Task: estimate the PBEsol result for the Co₂Fe (10-10) surface (P-3m1) (10.2 Å film).
Answer: E_vac − EF 4.48 eV

Q: What does r2SCAN give for a neutral Nb vacancy in NbSi7C8 (P-4m2) (64-atom cell, from the pure elements)?
A: The E_form is 2.46 eV.

Task: estimate the PET-MAD-S 1.6 (machine-learned potential) result for a neutral In vacancy (V_In) (site 2 of 3) in In₈RhSc₂ (P4/mmm) (33-atom cell, from the pure elements).
Answer: E_form 0.85 eV

Q: What does MACE-MPA-0 (machine-learned potential) give for InIr₈ (I4/mmm)?
A: The lowest zone-center optical phonon frequency (negative if imaginary) is 93.43 cm^-1.

Q: What does rVV10 give for a sheet of PtSSe (Pm) (2 layers)?
A: The ionization energy is 5.47 eV.

Task: estimate the HSE06 result for ordered AlSb₀.₇₅P₀.₂₅ (Imma).
Answer: heat of formation -0.28 eV atom⁻¹

Task: estimate the r2SCAN+D3(BJ) result for a neutral Zr vacancy in SrZrPd2 (P4/mmm) (32-atom cell).
Answer: DOS near EF (about ±0.4 eV) 0.574 states/eV per atom

Q: What does PBEsol give for Sc₆Y₂Sb₃As₅ (Imm2)?
A: The volume is 22.7 Å³ per atom.

Task: estimate the r2SCAN result for P substituting for As in RuPdAs (F-43m) (1 in 16).
Answer: DOS near EF (about ±0.4 eV) 0.477 states/eV per atom

Q: What does r2SCAN give for the Ru₃Ca₂O₈ (110) surface (C2/m) (9.9 Å film)?
A: The surface energy per unit area is 1.11 J/m^2.

Q: What does r2SCAN give for CaMgBi (I4/mmm)?
A: The heat of formation is -0.72 eV atom⁻¹.

Q: What does HSE06 give for Cu substituting for Ag in AuAgF6 (P312) (1 in 6)?
A: The calculated largest energy gap near the Fermi level is 1.468 eV and the calculated gap between the highest occupied and lowest unoccupied levels is 1.468 eV.

Task: estimate the MS-B86bl result for the Al₂BAs₃ (010) surface (Imm2) (11.4 Å film).
Answer: ionization energy 4.63 eV

Task: estimate the PBEsol result for the Sn₂Pd₃Sc₂ (11-20) surface (R3m) (4.5 Å film).
Answer: E_vac − EF 3.90 eV

Task: estimate the PBEsol result for CoPTe (P21/c).
Answer: volume 16.6 Å³ per atom

Task: estimate the r2SCAN result for the (101) surface of WRh (P4/mmm) (11.2 Å film).
Answer: average distance from each atom to its closest neighbor 2.665 angstrom, slab thickness between the outermost nuclei 8.879 angstrom and minimum interatomic distance 2.638 angstrom

Task: estimate the HSE06 result for Pd₃Ta (P2₁/m).
Answer: DOS near EF (about ±0.4 eV) 0.326 states/eV per atom

Task: estimate the PBEsol result for the SnPb₄S₅ (100) surface (I4/m) (4.6 Å film).
Answer: conduction band minimum below the vacuum level 4.04 eV

Task: estimate the r2SCAN result for Sc4Hf5ZrCo4 (P1).
Answer: volumetric mass density 8.667 g/cm3, average distance from each atom to its closest neighbor 2.572 angstrom, unit-cell parameter a 5.764 angstrom, unit-cell edge length b 6.577 angstrom, lattice parameter c 7.857 angstrom and average distance from Zr to its 3 nearest neighbors 2.598 angstrom

Q: What does MACE-MPA-0 (machine-learned potential) give for the (100) surface of Pb2SSe (Pmn21) (8.6 Å film)?
A: The surface energy per unit area is 0.21 J/m^2.

Q: What does optPBE-vdW give for Si substituting for C (Si_C) in ZnC (P-3m1) (1 in 18) (remark: doubtful: it includes the strain energy of another functional's geometry)?
A: The substitution energy E_sub is 2.91 eV.

Q: What does r2SCAN give for LiTlSSe (I212121)?
A: The heat of formation is -0.76 eV atom⁻¹.

Q: What does MACE-MPA-0 (machine-learned potential) give for InAuPt₂La₃Mg₂ (Amm2)?
A: The volume is 24.3 Å³ per atom.

Task: estimate the r2SCAN result for Ti2Ta2CoRu3Al8 (Fmm2).
Answer: volumetric mass density 6.970 g/cm3, average distance from each atom to its closest neighbor 2.642 angstrom, unit-cell parameter a 7.998 angstrom, unit-cell edge length b 8.030 angstrom, lattice parameter c 15.37 angstrom and average distance from Co to its 12 nearest neighbors 2.668 angstrom

Q: What does GAM give for the LiKO (001) surface (Cmce) (12.8 Å film)?
A: The ionization energy is 4.16 eV.

Task: estimate the PBEsol result for the AlMoWTi (110) surface (F-43m) (6.6 Å film).
Answer: surface energy per unit area 2.41 J/m^2

Task: estimate the HISS result for a neutral Sr-on-Cu antisite defect (Sr_Cu) in CuSrGe (P4/nmm) (24-atom cell).
Answer: DOS near EF (about ±0.4 eV) 0.428 states/eV per atom

Q: What does PET-MAD-S 1.6 (machine-learned potential) give for Zn substituting for In in Pd8In2Bi (Cmmm) (1 in 6)?
A: The substitution energy E_sub is 0.61 eV.

Task: estimate the HISS+SOC result for the HfBaSe₃ (001) surface (Cmcm) (10.4 Å film).
Answer: calculated E_gap 2.23 eV

Q: What does LDA give for the chromium aluminium carbide (11-20) surface (R-3m) (5.6 Å film)?
A: The total magnetic moment per atom is 0.85 μ_B/atom.

Task: estimate the MACE-MPA-0+D3(BJ) (machine-learned potential) result for In substituting for Ca (In_Ca) in B1 burnt lime (1 in 27).
Answer: substitution energy E_sub 3.56 eV

Task: estimate the rMS-RPBEl result for the AlCoRh₂ (110) surface (Fm-3m) (4.2 Å film).
Answer: DOS near EF (about ±0.2 eV) 0.768 states/eV per atom, spin polarization near the Fermi level -49.18 % and largest local spin magnetic moment μ_spin 2.167 μB